compound; symmetry; method; volume per atom [Å3/atom]
Al₂GaInP₂Sb₂; Cm, No. 8; r²SCAN; 26